r2SCAN gives a neutral La vacancy (V_La) (13-fold site) in orthorhombic La₂RhPtZn₄ (Amm2, orthorhombic) (32-atom cell, from the pure elements) an E_form of 3.17 eV.
r2SCAN gives a neutral Ga vacancy (V_Ga) (site 5 of 6) in monoclinic In₂Ga₆AsSb₇ (Cm, monoclinic) (48-atom cell, from the pure elements) an E_form of 2.78 eV.
r2SCAN predicts that a neutral Al vacancy (V_Al) (14-fold site) in tetragonal LuFe₄Al₈ (I4/mmm, tetragonal) (26-atom cell, from the pure elements) has an E_form of 2.38 eV.
PBEsol predicts that a neutral Lu vacancy in LuAg4 (C2/m) (30-atom cell, Ag-rich) has an E_form of 1.44 eV.
PBEsol predicts that a neutral Al vacancy (V_Al) (site 3 of 3) in triclinic Ag₇Al₃ (P1, triclinic) (30-atom cell, Al-rich) has an E_form of 0.85 eV.
BEEF-vdW predicts that a neutral Te-on-Se antisite (site 4 of 9) in HfPt4Se9Te (P3m1) (45-atom cell, from the pure elements) (remark: doubtful: it includes the strain energy of another functional's geometry) has an E_form of 0.25 eV.
PET-OMAD-S (machine-learned potential) gives neutral antisite Ir on the La sublattice (Ir_La) (site 3 of 3) in hexagonal La₇Ir₃ (P6₃mc, hexagonal) (40-atom cell, La-rich) an E_form of 2.60 eV.
r²SCAN+SOC predicts that neutral antisite Ti on the Hf sublattice (Ti_Hf) in hexagonal ordered Hf₀.₅Ti₀.₅N (P6₃/mmc, hexagonal) (32-atom cell, from the pure elements) has an E_form of 0.11 eV.
PBEsol predicts that a neutral V vacancy (site 3 of 3) in V5Al2C3 (R-3m) (40-atom cell, from the pure elements) has an E_form of 3.50 eV.
PET-OMAD-S (machine-learned potential) predicts that a neutral Sb vacancy (V_Sb) in triclinic Sr₂SbSnAs (P1̄, triclinic) (30-atom cell, from the pure elements) has an E_form of 1.34 eV.
r²SCAN+D3(BJ)-ATM predicts that a neutral Na vacancy (V_Na) (site 3 of 3) in rhombohedral Na₃MoO₃F₃ (R3, rhombohedral) (30-atom cell, from the pure elements) has an E_form of 6.10 eV.
PBEsol gives neutral antisite Ag on the Se sublattice (Ag_Se) in tetragonal AgGaSe₂ (P4̄m2, tetragonal) (32-atom cell, from the pure elements) an E_form of 2.52 eV.
TPSS gives a neutral Se-on-Te antisite (site 2 of 3) in Pb7SeTe6 (P-1) (28-atom cell, from the pure elements) (remark: doubtful: it includes the strain energy of another functional's geometry) an E_form of -0.29 eV.
PET-MAD-S 1.6 (machine-learned potential) predicts that a neutral B vacancy in HfZr2B6 (P-31m) (27-atom cell, from the pure elements) has an E_form of 2.52 eV.
r2SCAN predicts that neutral antisite As on the Nb sublattice (As_Nb) in tetragonal Nb₄CoAs (P4/mcc, tetragonal) (24-atom cell, from the pure elements) has an E_form of 0.41 eV.
PBEsol predicts that a neutral In vacancy (V_In) (next to 4 In, 7 Mg and 1 Zn) in triclinic ordered Mg₀.₈Zn₀.₂In (P1̄, triclinic) (30-atom cell, from the pure elements) has an E_form of 0.71 eV.
r2SCAN predicts that a neutral interstitial O atom (Oᵢ) in orthorhombic Zn₆SSe₅ (Pmm2, orthorhombic) (24-atom cell, from the pure elements) has an E_form of 0.12 eV.
PET-OMAD-S (machine-learned potential) predicts that a neutral Zn vacancy (site 1 of 3) in CdHg3Zn4Te8 (Pmm2) (32-atom cell, from the pure elements) has an E_form of 1.90 eV.
r²SCAN+rVV10 gives a neutral Pd vacancy (V_Pd) in tetragonal CoPdZn₆ (P4/mmm, tetragonal) (32-atom cell, from the pure elements) an E_form of 1.73 eV.
r²SCAN+SOC gives a neutral Pd vacancy (V_Pd) (site 1 of 4) in monoclinic La₃Pd₈Cu (Cm, monoclinic) (36-atom cell, from the pure elements) (remark: doubtful: it includes the strain energy of another functional's geometry) an E_form of 1.39 eV.
PET-OMAD-S (machine-learned potential) gives a neutral C vacancy in Ti2NbCN2 (I4/mmm) (30-atom cell, from the pure elements) an E_form of 0.33 eV.
r2SCAN predicts that a neutral N interstitial in CoAl5 (P3m1) (48-atom cell, Co-rich) has an E_form of -0.57 eV.
optPBE-vdW gives neutral antisite Ta on the W sublattice (Ta_W) (next to 8 W) in tetragonal TaW₈ (I4/mmm, tetragonal) (27-atom cell, Ta-rich) (remark: doubtful: it includes the strain energy of another functional's geometry) an E_form of -0.33 eV.
rev-vdW-DF2 gives a neutral Se vacancy in MoSSe (Pmma) (24-atom cell, from the pure elements) an E_form of 2.95 eV.